Computed values

- Ni(iPr-amd)2 adsorbed on Al-terminated NiAl(100), iPr-amd: N,N'-diisopropylacetamidinate: rev-vdW-DF2 (remark: an adsorbed state has a lower form, perhaps behind a barrier; some starts fell apart, so it may be short-lived) change in zero-point vibrational energy (ZPVE) upon adsorption -0.02 eV, Bader charge on the adsorbate (net) -0.17 e, change in work function due to adsorption of one adsorbate per 1.49 nm² -0.71 eV, highest unscaled harmonic adsorbate frequency ω_max 3063 cm^-1
- HF₂⁻ cleavage of Si-C in SiF₃-CH₂Cl(aq), a cluster model of a low-κ film as made or after plasma, 3 additional explicit H₂O, etchant at 1 mol L⁻¹, associative reaction path: ωB97M-V/SMD//B3LYP-D4 (remark: this method missed its lab check; the change with temperature is unreliable) activation free energy at 80 °C (largest rise from the reactants or any earlier minimum) 86.7 kJ mol⁻¹, common logarithm of the transition-state theory (TST) rate per bond per second in 1 molar etchant at 80 °C 0.0
- perovskite CaTiO₃:Sr,Zr (4 Sr_Ca + 4 Zr_Ti per 8 f.u.), stress-free P1 structure, one SQS configuration: HSE06 on r2SCAN+rVV10 geometries (remark: not checked against measurements) calculated bandgap 4.27 eV
- Ti on Ta's site in amorphous Ir45Ta55, mean over sites: RPBE on r2SCAN geometries (remark: the same calculation in r2SCAN missed its lab check; a learned potential made the glass; only 2 sites gave a value; sites were chosen for an easy hop of the host's atom) relative activation energy for vacancy hopping vs Ta (barrier difference less binding) -0.19 eV
- Hf₀.₂₅Zr₀.₇₅O₂:Ga (Pca2₁, 12.5% cation-site substitution, 3.12% of O sites vacant for charge balance), stress-free, Zr₂₁Hf₇Ga₄O₆₂ SQS supercell, one configuration: r2SCAN+rVV10 (remark: not checked against measurements; the polar phase is strongly distorted) mean electronic dielectric constant 4.80
- Ir atom inserted into amorphous Si₂N₂O, q = +2, midgap Fermi level, mean over the most stable site in each supercell: r2SCAN+rVV10 on r2SCAN geometries (remark: not checked against measurements; a learned potential made the glass; the guest binds to a flaw of the glass in some cells) solution energy with respect to elemental bulk Ir 5.76 eV, insertion energy relative to an isolated Ir atom -1.82 eV
- amorphous SiO2 between TiN(001) electrodes with 1.7 more O per nm², added O atom (bonded to 6 Ti at 2.15 to 2.27 Å; 4.2 Å into the electrode from the electrode's outer plane) at O on N's site (4.2 Å into the electrode from the electrode's outer plane) in a stack: PBEsol ΔSCF on r2SCAN geometries (remark: atoms' shifts narrowly missed their lab check; one small model of the interface) O 1s CEBE (zero at EF, scale calibrated to one measured line) 531.60 eV
- Al(CH₃)F₂ on the (100) surface of rhodium: optB88-vdW//rev-vdW-DF2 (remark: the same calculation in rev-vdW-DF2 missed its lab check; some starts fell apart, so it may be short-lived) ΔE_ads (negative for stable adsorption) -1.31 eV, E_f (vs. Al(s), CH₄(g), HF(g), H₂(g)) -3.66 eV